Computed values

According to PET-MAD-S 1.6 (machine-learned potential), Ra2NaO6Br (Fm-3m) (remark: without LO-TO splitting) has a top optical phonon of 670 cm⁻¹.